We ran PET-OMat-S+D3(BJ) (machine-learned potential) on Te₂As₂S in R3̄m and found that its G_Hill is 24.61 GPa, its Young's modulus (Voigt–Reuss–Hill average) is 62.78 GPa, its elastic stiffness coefficient c11 is 115.6 GPa, its elastic stiffness coefficient c12 is 28.46 GPa, its elastic stiffness coefficient c13 is 22.35 GPa and its elastic stiffness coefficient c33 is 61.86 GPa.

We ran MACE-MPA-0+D3(BJ) (machine-learned potential) on AsP₅ in Cm and found that its G_Hill is 18.75 GPa, its Young's modulus (Voigt–Reuss–Hill average) is 47.39 GPa and its isotropic Poisson ratio (VRH) is 0.264.

We ran optPBE-vdW on ordered Ga₀.₇₅Al₀.₂₅As₀.₅Sb₀.₅ in Pmm2 and found that its G_Hill is 30.62 GPa, its Young's modulus (Voigt–Reuss–Hill average) is 76.29 GPa, its isotropic Poisson ratio (VRH) is 0.246, its Vickers hardness (empirical model) is 4.623 GPa, its polycrystalline longitudinal sound velocity is 4.345 km s⁻¹ and its aggregate shear-wave velocity V_S is 2.523 km s⁻¹.

We ran DFT (PBEsol) on CuInAl2Ga2O8 in Imm2 and found that its G_Hill is 62.60 GPa, its Young's modulus (Voigt–Reuss–Hill average) is 168.2 GPa, its frequency of the highest optical mode at Γ in the computed cell is 731.6 cm^-1, its ΔE_mix vs. F4̄3m CuInAl₄O₈ and F4̄3m CuInGa₄O₈ is 3.653 meV per atom, its isotropic Poisson ratio (VRH) is 0.344 and its polycrystalline longitudinal sound velocity is 6.785 km s⁻¹.

We ran MACE-MPA-0 (machine-learned potential) on HfTaZn in Fmmm and found that its G_Hill is 34.42 GPa, its Young's modulus (Voigt–Reuss–Hill average) is 95.14 GPa, its isotropic Poisson ratio (VRH) is 0.382, its polycrystalline longitudinal sound velocity is 3.689 km s⁻¹, its aggregate shear-wave velocity V_S is 1.613 km s⁻¹ and its Debye temperature (elastic) is 207.8 K.

We ran SG4 on ordered In₀.₅Al₀.₅S in C2/c and found that its G_Hill is 11.50 GPa, its Young's modulus (Voigt–Reuss–Hill average) is 29.77 GPa, its isotropic Poisson ratio (VRH) is 0.294, its polycrystalline longitudinal sound velocity is 3.243 km s⁻¹ and its aggregate shear-wave velocity V_S is 1.751 km s⁻¹.

We ran PET-OMAD-S (machine-learned potential) on BaPdTe in I41md and found that its G_Hill is 22.79 GPa, its Young's modulus (Voigt–Reuss–Hill average) is 60.06 GPa, its elastic stiffness coefficient c11 is 82.90 GPa, its elastic stiffness coefficient c12 is 31.26 GPa, its elastic stiffness coefficient c13 is 41.39 GPa and its elastic stiffness coefficient c33 is 107.0 GPa.

When Rb3KH4 in Cmmm is calculated with HSE06 hybrid DFT, the G_Hill is 9.32 GPa, the Young's modulus (Voigt–Reuss–Hill average) is 22.39 GPa, the isotropic Poisson ratio (VRH) is 0.202, the polycrystalline longitudinal sound velocity is 3.239 km s⁻¹, the aggregate shear-wave velocity V_S is 1.980 km s⁻¹ and the Debye temperature (elastic) is 219.3 K.

When Mg₂CdO₃ in P3̄m1 is calculated with r2SCAN meta-GGA, the G_Hill is 91.31 GPa, the Young's modulus (Voigt–Reuss–Hill average) is 230.2 GPa, the elastic stiffness coefficient c11 is 283.9 GPa, the elastic stiffness coefficient c12 is 94.50 GPa and the elastic stiffness coefficient c13 is 90.47 GPa.

When BaZn₂GeAl in I4mm is calculated with SevenNet-0 (machine-learned potential) (remark: doubtful: it relaxed to a cell whose proportions differ from the given one's by over 8%), the G_Hill is 12.95 GPa, the Young's modulus (Voigt–Reuss–Hill average) is 35.28 GPa, the elastic stiffness coefficient c11 is 59.90 GPa, the elastic stiffness coefficient c12 is 26.53 GPa, the elastic stiffness coefficient c13 is 36.94 GPa and the elastic stiffness coefficient c33 is 69.12 GPa.

When Pd₆Ge₂Si in P6̄ is calculated with MACE-MPA-0 (machine-learned potential), the G_Hill is 41.84 GPa, the Young's modulus (Voigt–Reuss–Hill average) is 114.7 GPa, the elastic stiffness coefficient c11 is 201.6 GPa, the elastic stiffness coefficient c12 is 124.5 GPa, the elastic stiffness coefficient c13 is 133.1 GPa and the elastic stiffness coefficient c33 is 155.2 GPa.

When LiCa₂NTe in P4/mmm is calculated with PET-OMAD-S (machine-learned potential), the G_Hill is 45.45 GPa, the Young's modulus (Voigt–Reuss–Hill average) is 107.2 GPa, the elastic stiffness coefficient c11 is 129.8 GPa, the elastic stiffness coefficient c12 is 20.50 GPa, the elastic stiffness coefficient c13 is 32.08 GPa and the elastic stiffness coefficient c33 is 81.02 GPa.

We ran PET-OMat-S (machine-learned potential) on CaMgNb₂B₈ in Immm and found that its G_Hill is 161.5 GPa, its Young's modulus (Voigt–Reuss–Hill average) is 381.1 GPa, its isotropic Poisson ratio (VRH) is 0.180, its polycrystalline longitudinal sound velocity is 9.454 km s⁻¹, its aggregate shear-wave velocity V_S is 5.908 km s⁻¹ and its Debye temperature (elastic) is 897.4 K.

When trigonal BaSi2 in P-3m1 (at 2 GPa) is calculated with PET-OMAD-S (machine-learned potential), the G_Hill is 36.87 GPa, the Young's modulus (Voigt–Reuss–Hill average) is 92.14 GPa, the elastic stiffness coefficient c11 is 118.1 GPa, the elastic stiffness coefficient c12 is 41.20 GPa, the elastic stiffness coefficient c13 is 42.62 GPa and the elastic stiffness coefficient c33 is 74.95 GPa.

When KNa₂TlBr₂Cl₂ in P2/m is calculated with HSE03, the G_Hill is 9.35 GPa, the Young's modulus (Voigt–Reuss–Hill average) is 24.05 GPa, the frequency of the highest optical mode at Γ in the computed cell is 176.3 cm^-1, the ΔE_mix vs. P2/m KNa₂TlCl₄ and P2/m KNa₂TlBr₄ is 10.50 meV per atom, the isotropic Poisson ratio (VRH) is 0.286 and the polycrystalline longitudinal sound velocity is 2.945 km s⁻¹.

When RbSbTe₂ in R3m is calculated with PET-OMat-S (machine-learned potential), the G_Hill is 12.10 GPa, the Young's modulus (Voigt–Reuss–Hill average) is 31.14 GPa, the elastic stiffness coefficient c11 is 39.49 GPa, the elastic stiffness coefficient c12 is 15.79 GPa, the elastic stiffness coefficient c13 is 17.31 GPa and the elastic stiffness coefficient c33 is 39.88 GPa.